DFT results

Within optB88-vdW, HfZrSn2S8 in Cm (remark: doubtful: it includes the strain energy of another functional's geometry) is found to have an E$_{mix}$ (ref. ZrSnS$_4$ and HfSnS$_4$, both P3m1) of 0.495 meV atom⁻¹.